Simulation summary

With rev-vdW-DF2, we obtain for decomposition of adsorbed CH₂NH to adsorbed CH₂ and adsorbed NH on Al/Co-terminated CoAl(110) (remark: this method missed its lab check) an activation barrier from the adsorbed reactant of 1.09 eV and an energy of the transition state relative to the gas-phase reactant of -0.92 eV.
Calculations on the exchange reaction Rh(CH₂CHCH₂)(CO)₂(g) + SiH₂Cl₂(g) → RhCl(CO)₂(g) + SiH₂ClCH₂CHCH₂(g) with ωB97M-V//ωB97X-D3(BJ) (remark: not checked against measurements) yield a transition-state enthalpy at 298 K (relative to the separated reactants, singlet path, step 1 of 2) of 80.0 kJ/mol.
Calculations on an isolated neutral K–Ca atom pair (spin treatment: unrestricted, state: lowest found) with scalar-relativistic r²SCAN yield an expectation value of S² (0.5 Å apart) of 3.75, an expectation value of S² (0.6 Å apart) of 3.75, an expectation value of S² (0.7 Å apart) of 3.75, an expectation value of S² (0.8 Å apart) of 8.75, an expectation value of S² (0.9 Å apart) of 8.75 and an expectation value of S² (1 Å apart) of 3.76.
With LAK on r²SCAN geometries, we obtain for an O atom (bonded to 1 In and 2 Ga; to 1 In, 2 Ga and 1 Zn without the defect; 3.22 Å from the defect) at interstitial H (charge -1; as a hydroxyl; nearest metals In at 2.5 Å, Zn at 2.5 Å, In at 2.8 Å, Ga at 2.9 Å and In at 3.0 Å) in amorphous InGaZnO4 of low density (4.75 g/cm³) (remark: such values missed their lab check; a learned potential made the glass; metals trap two of the electrons, and in HSE06 such forms are almost never as stable as charge +1) a quadrupole coupling C_Q of ¹⁷O of -3.43 MHz.
Calculations on HCl* + O* → OH* + Cl* on TaSi₂ (101̄2), Si-terminated surface with r²SCAN+rVV10//rev-vdW-DF2 (remark: the same calculation in rev-vdW-DF2 missed its lab check; the surface itself rearranges) yield an activation barrier from the separately adsorbed reactants of 0.26 eV.
Calculations on hydroxylated monoclinic HfO2(-111), with 2.3 terminal OH and 2.3 bridging OH per nm², after adsorbing 0.8 HF per nm² (1.31 nm² cell) with r²SCAN+rVV10 (remark: from a provisional projection) yield a mean ICOHP of the intact back bonds to O before the modification (surface Hf bonded to 1 F of the added atoms) of -4.87 eV and a mean ICOHP of the intact back bonds to O after the modification (surface Hf bonded to 1 F of the added atoms) of -4.08 eV.
Calculations on glide by [010] on the (001) slip plane of Cu₃Ge [No. 59] (interplanar spacing at the slip plane 1.48 Å, lattice parameters b < c < a) with r2SCAN meta-GGA (remark: not checked against measurements) yield a unstable stacking fault energy (relaxed only along the normal) of 1246 mJ/m², a fraction of the slip at the energy's maximum (relaxed only along the normal) of 0.5 and a greatest restoring stress (relaxed only along the normal) of 11.13 GPa.
With transition-state theory on optB88-vdW//r²SCAN+rVV10, we obtain for the reaction MoOF4 → MoOF3* + F* at a full inhibitor layer of acetic acid (bound by AcOH → C2H3O2* + ½ H2; 7.4 per nm²) on clean W(110) (1.48 nm² supercell, gas pressure 10 Pa) (remark: not checked against measurements; an unconfirmed saddle; each molecule is taken to wait as the bound ion; its electronic state is in doubt; the inhibitors move aside, over an unknown barrier; the top may be a constrained point on the way into the layer; with estimated vibrations) a log10 of the reverse rate constant in s⁻¹ (400 °C) of 0.9.
Calculations on the W(110)/Ti₂ON/W(110) heterostructure with bcc W and a melt-and-quench Ti₂ON layer of about 10 Å (most stable of 3 small samples, stacking sequence given bottom to top, close-packed rows aligned) with r²SCAN + Landauer transport (remark: this method missed its lab check on sharp joins of pure metals; a learned potential made the glass; the film has reacted with the leads) yield a specific resistance of one spin channel alone (spin up) of 12.3 fΩ m² and a specific resistance of one spin channel alone (spin down) of 13.0 fΩ m².
With r2SCAN meta-GGA, we obtain for a Ga atom (bonded to 5 O at 1.88 to 1.98 Å) in amorphous In-Ga oxide (In:Ga = 3:1) (defect-free, quenched sample 3) (remark: such values missed their lab check; a learned potential made the glass) a quadrupole coupling C_Q of ⁷¹Ga of 7.4 MHz and a field-gradient asymmetry η of 0.25.
With r²SCAN molecular dynamics, we obtain for the recoil ejection of Cl from the surface of Cl-modified (100) Si (2×1 reconstruction, starting termination of one H per dimer atom, 1.7 Cl-for-H substitutions per nm²) (one trajectory with 5.013 eV imparted along the outward normal to the topmost atom, Cl, held to the surface by 1 Cl-Si bond, 1.18 nm² surface cell at 0 K) a force pulling the Cl back (at 10.18 fs) of 2.57 eV/Å, a force pulling the Cl back (at 22.52 fs) of 2.29 eV/Å, a force pulling the Cl back (at 35.72 fs) of 1.85 eV/Å, a force pulling the Cl back (at 55.52 fs) of 1.05 eV/Å and a force pulling the Cl back (at 77.52 fs) of 0.45 eV/Å.
Calculations on the aqueous conversion of [Ba(C2H4O7P2)(H2O)6]²⁻ (distorted capped square antiprismatic, singlet, ligand bound by 3 phosphoryl O, protonated at alcohol O) to [Ba(C2H5O7P2)(OH)(H2O)6]²⁻ (tricapped trigonal prismatic, singlet, ligand bound by 2 phosphoryl O, protonated at alcohol O and phosphoryl O) (balanced by liquid water; ligand, in any protonation state: 1-hydroxyethane-1,1-diphosphonate) with ωB97M-V/SMD//B3LYP-D4 with no outer waters (remark: not checked against measurements) yield a standard Gibbs energy change at 25 °C of 31.8 kJ/mol.
With r²SCAN+rVV10 + harmonic transition-state theory on rescaled r²SCAN geometries and vibrations, we obtain for H migration by the interstitial mechanism in Ta2C [P-3m1] (no tunneling, in the fastest direction, within the (001) plane) (remark: not checked against measurements) a log10 of the diffusivity in m²/s (100 °C) of -12.6, a log10 of the diffusivity in m²/s (400 °C) of -9.8, a log10 of the diffusivity in m²/s (800 °C) of -8.5, an activation energy of diffusion (Arrhenius slope at 400 °C) of 0.47 eV and a log10 of the diffusion prefactor D0 in m²/s (400 °C) of -6.3.
With r²SCAN+rVV10//rev-vdW-DF2, we obtain for the reaction Ru(CH2CHCHCH2)(PhEt)* → Ru(CH2CHCHCH2)* + PhEt* on Ru(0001) precovered with 10.1 H per nm² (1.59 nm² cell, PhEt: ethylbenzene) (remark: the same calculation in rev-vdW-DF2 missed its lab check on clean surfaces' barriers; the barrier may be far too high, as the path may not begin at the reactant's lowest pose; the search may have missed a lower arrangement of the layer; the clean surface was searched harder than the layer) an energy of the transition state less that on the clean surface, both relative to the gas of 1.03 eV.
Calculations on bulk GaAs (F-43m) in which 1.56% of the arsenic sites are occupied by carbon (impurity density 3.4×10²⁰ cm⁻³) (without spin-orbit coupling, periodic arrangement of neutral dopant atoms, undoped bulk r2SCAN cell dimensions) with r2SCAN meta-GGA (remark: not checked against measurements) yield a Fermi level below the valence band edge (undoped host with as many holes in jellium) of 0.143 eV.
Calculations on an In atom (bonded to 5 O at 2.04 to 2.26 Å) in a-In–Ga–Zn–O with cation ratio In:Ga:Zn = 4:2:3 (quenched structure 1, no defects) with r2SCAN meta-GGA (remark: such values missed their lab check, which had only other elements; a learned potential made the glass) yield a quadrupole coupling C_Q of ¹¹⁵In of -317 MHz and a field-gradient asymmetry η of 0.61.